Calculated properties

gas-phase dissociation Zr(MeCp)Me(OMe)⁺ → Zr(MeCp)(OMe)⁺ + CH3 by ωB97M-V//ωB97X-D3(BJ) (remark: not checked against measurements) -> ΔE of dissociation at 0 K 2.81 eV
bare (001)-oriented monoclinic WO3 surface, ordered monolayer of the amine C18H39N (R-NH2 → RNH2*, R = octadecyl), areal density 1.84 nm⁻², 1-molecule supercell by rev-vdW-DF2 (remark: this kind of calculation missed its lab check) -> molecular layer thickness, taken as the vertical distance from the uncoated surface's top atom to the layer's top atom, H not counted 7.9 Å
gaseous Al(CH3CH(CH3)O)I2, 10 Pa in N2 diluent (100 Pa) by unimolecular rate theory on r2SCAN-D4//PBE0-D3(BJ) (remark: the same calculation in ωB97M-V missed its lab check on main-group rates) -> lg(k/s⁻¹) at 100 °C, total for one-step unimolecular decomposition -5.3, lg(k/s⁻¹) at 200 °C, total for one-step unimolecular decomposition -0.8, lg(k/s⁻¹) at 300 °C, total for one-step unimolecular decomposition 2.1, lg(k/s⁻¹) at 400 °C, total for one-step unimolecular decomposition 3.8, temperature needed for one-step unimolecular decomposition at a total rate of 0.01 s⁻¹ 170 °C
scission of SiH3Cl* into SiH2Cl* and H* on the (100) face of the δ phase of Ni2Si terminated by Ni (axes b < a < c) by harmonic transition-state theory on r2SCAN+rVV10//rev-vdW-DF2 (remark: the same calculation in rev-vdW-DF2 missed its lab check on barriers; it probably has a faster way to split) -> log10(k_f/s⁻¹) at 200 °C 12.9, log10(k_f/s⁻¹) at 300 °C 13.0, log10(k_f/s⁻¹) at 400 °C 13.0, log10(k_rev/s⁻¹) at 300 °C, per site at unit coverages 8.3, log10 of the reactive sticking probability at 300 °C 0.0
SF6 adsorbed on Si(100)-(2×1), with one F on each dimer atom, coverage 0.85 per nm², reacted: split into SF4 (unbound) and 2 × F (on Si), 2 S-F bonds opened by rev-vdW-DF2//r2SCAN+rVV10 (remark: not checked against measurements; other products may be lower) -> energy of reactive adsorption from the gas phase, negative for exothermic adsorption -4.17 eV
gas-phase SnO2 fragmenting into SnO and atomic oxygen by CCSD(T)//ωB97X-D3(BJ) (remark: not checked against measurements) -> 0 K bond dissociation energy 2.43 eV
the first intermediate in the aqueous cleavage of the Sn-O bond of Sn(OH)3-OSi(OH)3 (a cluster model of a silicate of Sn) by HF2⁻, 3 further explicit waters, etchant at 1 mol/L, a path on which the metal first binds the new group; at this point: with the bond whole and a new group other than water on the metal by B3LYP-D4/C-PCM -> tin–oxygen separation along the bond to the leaving group 2.020 Å, Sn–F bond distance (new bond) 2.010 Å, ∠(new bond, bond to LG) 93 deg
(0001)-oriented wurtzite Al0.67Sc0.33N between short-circuited titanium-terminated TiN(111) electrodes, 8 cation planes thick, ordered alloy with zigzag chains of the rarer cation, rock-salt TiN strained to fit the film, abrupt single-domain model, with 1/3 N removed for each outermost cation at its top interface, polarized away from the top interface by PBEsol on r2SCAN+rVV10 geometries (remark: the same calculation in HSE06 missed its lab check; the electrode is strained by up to 5.6%; a band edge may be pinned at the Fermi level) -> electron barrier Φ_e at the interface with negative bound polarization charge 0.27 eV, E_C − E_F at the interface that the polarisation points towards 1.54 eV, hole Schottky barrier height with polarization pointing away from the interface 2.63 eV, Φ_p (P pointing toward the interface) 1.36 eV
clean α-Al2O3(0001), surface Al atom (bonded to 6 O; 0.7 Å below the adsorbate-free surface's top heavy atom) beside the adsorbed product of the step SiMe3(NMe2) → SiMe3* + NMe2*, surface coverage 0.73 nm⁻² by HSE06 ΔSCF on r2SCAN+rVV10 geometries (remark: its lab check passed, but had no case like this; the product may have lower forms) -> Al 2p3/2 CLS relative to the substrate component -0.11 eV
Cr–As pair (neutral atoms, isolated), Φ = V/V_C, with V_C the bare-nucleus Coulomb repulsion, lowest electronic state found by scalar-relativistic r2SCAN (remark: not checked against measurements) -> Coulomb screening function at an internuclear distance of 0.25 Å 0.185, Coulomb screening function at an internuclear distance of 0.3 Å 0.144, Coulomb screening function at an internuclear distance of 0.35 Å 0.116, Coulomb screening function at an internuclear distance of 0.4 Å 0.0915, Coulomb screening function at an internuclear distance of 0.45 Å 0.0713, Coulomb screening function at an internuclear distance of 0.5 Å 0.0565
gas-phase reaction Zn(C2H5)(hfac) → Zn(hfac) + C2H5, hfac: hexafluoroacetylacetonate by a collision-limit estimate on PBE0-D3(BJ) with Lindemann falloff (remark: not checked against measurements) -> upper-limit log10 k (k in s⁻¹) at 300 °C with 100 Pa of N2 as bath gas -5.3
an isolated pair of neutral Zn and Sb atoms, lowest electronic state found, relative to the separate atoms by scalar-relativistic CCSD(T) (remark: not checked against measurements) -> V(r = 0.8 Å) 443.9 eV, V(r = 0.9 Å) 275.1 eV, V(r = 1 Å) 169.0 eV, V(r = 1.1 Å) 105.1 eV, V(r = 1.2 Å) 66.70 eV, V(r = 1.3 Å) 42.90 eV
arsenic substituting for silicon at the Σ5 (210)[001] symmetric tilt grain boundary in fluorite NiSi2, area per solute atom of 1.30 nm² by DFT-r2SCAN (remark: not checked against measurements; the cut leaves faces that lie above the crystal's plain ones) -> ΔW_sep per solute atom (Rice-Wang), as-cleaved solute site, negative for embrittlement -0.44 eV, change in ideal work of separation per area, solute remaining where cleavage leaves it -0.05 J/m2, free-surface segregation energy ΔE_seg^FS in NiSi2, relative to the solute on a substitutional bulk site, with the solute where cleavage leaves it (negative = segregation favored) -1.14 eV
gaseous AsH2(SMe), name: (methanethiolato)arsine by ωB97M-V//ωB97X-D3(BJ) (remark: not checked against measurements) -> vertical IE 9.01 eV, adiabatic ionization potential 8.61 eV, adiabatic EA 0.06 eV, vertical detachment energy of the anion 1.23 eV
transition state of the gas-phase abstraction Ir(EtCp)(cod) + CH3 → Ir(cyclo[C(CHCH3)CHCHCHCH])(cod) + CH4, doublet path; cod: 1,5-cyclooctadiene by ωB97X-D3(BJ) -> magnitude of ν_imag 1710 cm^-1, Hirshfeld charge of the first reactant fragment 0.02 e, N_α − N_β on the first reactant fragment 0.47
Ir3Si (space group I4/mcm, No. 140) by optB88-vdW//rev-vdW-DF2 -> ΔH_f(298 K), harmonic approximation -0.315 eV per atom
clean (0001) surface of ruthenium, bis(ethylcyclopentadienyl)ruthenium adsorbed on a full inhibitor layer of ethanethiol (bound by EtSH → C2H5S* + ½ H2; 6.3 per nm²), surface cell area 1.57 nm² by transition-state theory on optB88-vdW//r2SCAN+rVV10 (remark: not checked against measurements; with estimated vibrations) -> Arrhenius parameter E_a of molecular desorption at 250 °C 0.75 eV, log10 of the rate coefficient for molecular desorption in s⁻¹ at 150 °C 9.2, log10 of the rate coefficient for molecular desorption in s⁻¹ at 250 °C 11.0, log10 of the rate coefficient for molecular desorption in s⁻¹ at 350 °C 12.1
clean C54-TiSi2(001), reaction HfCl4 → HfCl3* + Cl* at a full inhibitor layer of butylphosphonic acid (bound by BuPO3H2 → PC4H10O3* + H*; 3.8 per nm²), less one molecule per cell,, surface cell area 1.57 nm² by r2SCAN+rVV10 (remark: not checked against measurements; an unconfirmed saddle; other bonds change too; the slab has a lower form) -> E_TS relative to the separated reactants -1.54 eV, transition-state energy relative to the adsorbed state 0.40 eV, increase in TS energy caused by the inhibitor, relative to the uninhibited surface, each at its best site 1.85 eV
TaNF3(ads) → TaNF2(ads) + F(ads) on ε-TaN(10-11) (N termination) by optB88-vdW//rev-vdW-DF2 (remark: this method puts whole depositions too far uphill) -> reaction energy for separately adsorbed reactants and products -0.55 eV
wz-GaN:Zn,Si with 16.7% Zn and 16.7% Si as percentages of all cation sites, 0 GPa, Ga32Zn8Si8N48 quasirandom supercell, single configuration by DFT-PBEsol (remark: not checked against measurements) -> a-axis lattice parameter 3.153 Å, cell length c 5.138 Å
low-density amorphous structure of InGaZnO4 at 5.24 grams per cubic centimetre, O atom (bonded to 2 In and 1 Zn; to 2 In and 2 Zn without the defect; 2.39 Å from the defect) at an O vacancy holding one H (charge -1; as H on metal; the missing O was bonded to 2 In and 1 Zn; nearest metals In at 1.6 Å, In at 1.8 Å, Zn at 2.2 Å, Zn at 2.6 Å and In at 3.4 Å) by DFT-r2SCAN (remark: not checked against measurements; a learned potential made the glass; metals trap two of the electrons, and in HSE06 such forms are almost never as stable as charge +1; without the cell's charged background, about 0.2 eV higher per unit of positive charge; with the core hole its sign may differ) -> initial-state O 1s core-level binding energy shift relative to the O average in the defect-free film -0.32 eV, O 1s binding energy shift in the initial-state approximation, relative to the same atom without the defect -0.32 eV
AlN(10-10) slab with each top Al terminated by a single NH2 and each top N by a single H, Cl atom (in AlCl2; bonded to Al; accepting 3 H bonds from N; one of 2 alike) of the adsorbed product of the step N-H* + AlCl3 → N-AlCl2* + HCl, surface coverage 1.08 nm⁻² by r2SCAN on r2SCAN+rVV10 geometries (remark: the product may have lower forms) -> ground-state QTAIM charge of Cl -0.81 e, Q_Bader of Cl (final state, incl. core-hole charge) -0.01 e, Bader electron gain ΔN of the adsorbate in response to core ionization (overestimates the transferred charge) 0.18
gas-phase ion-pair formation e⁻ + EtCOOH → CH3CH2CO2⁺ (rearranged) + H⁻ + e⁻, parent molecule: propionic acid by r2SCAN-D4//ωB97X-D3(BJ) (remark: not checked against measurements) -> thermochemical threshold E_th(0 K) 11.02 eV
reaction Mo(CH2CHCH2)Cp(CO)2* → Mo(CH2CHCH2)Cp(CO)* + CO* on Mo(110) precovered with 11.4 H per nm², supercell area of 1.75 nm² by harmonic transition-state theory on rev-vdW-DF2 (remark: this method missed its lab check on clean surfaces' barriers; an adsorbed state may be short-lived; no saddle, as the path falls straight to the products; may be too fast, as any rise to the separated fragments isn't counted) -> log10(k_f/s⁻¹) at 200 °C 11.5, log10(k_f/s⁻¹) at 300 °C 11.9, log10(k_f/s⁻¹) at 400 °C 12.2